According to DFT-r2SCAN, the (30-32) surface plane of CaCu6La2 (P6/mmm, no. 191) has a surface energy of 1.01 J/m2.